Computed values

CsBaBi [Pnma, orthorhombic] was studied in DD-r2SCANH with spin-orbit coupling, where its DD-r²SCANH direct–fundamental gap difference Eg,dir − Eg equals 0.00 eV.
Within r2SCAN+U+rVV10, LiCr5Si8O24 [C2, monoclinic] is found to have a bulk modulus K of 148 GPa.
V3Se4S2 [P-6m2, hexagonal] was studied in r2SCAN+rVV10, where its mass density equals 4.89 g/cc, its ΔE vs. competing phases equals 47 meV per atom, its E_coh per atom equals 4.43 eV/atom and its density of states at the Fermi level equals 0.07 per eV per atom.
Within r2SCAN+U, copper manganite [Imma, orthorhombic] is found to have a bulk modulus K of 163 GPa. As measured, CuMn2O4 (Fd-3m) has a bulk modulus of 198 GPa.
OsSb2O7 [Cc, monoclinic] was studied in r2SCAN+rVV10, where its atomic volume equals 11.6 Å³/atom.
Within r2SCAN+rVV10, NiCrF6 [R-3, rhombohedral] is found to have a theoretical band-gap energy of 0.30 eV.
MnCoB3 [Cmcm, orthorhombic] was studied in r2SCAN+DMFT at 600 K with a fixed double counting, where its spectral weight on magnetic ions normalised to the total at the poorer edge of the DMFT energy gap, assigned 0 if there is no gap or a broad band sets it equals 0.00 %.
CaFe2(CO3)4 [P-1] was studied in r2SCAN+U, where its atomic volume equals 11.1 Å³/atom.